DFT results

[r2SCAN+rVV10] non-crystalline SiO2 with 4.1 F atoms per square nanometre, ligand transfer F* + HBr → Br* + HF, which hands Br to a top Si atom (originally bonded to 3 O and 1 F), 1.45 nm² supercell (remark: one patch of a glass that a learned potential made; the surface is metastable, as it has a lower form): r(Br–Si) for the newly formed bond, product = 2.17 Å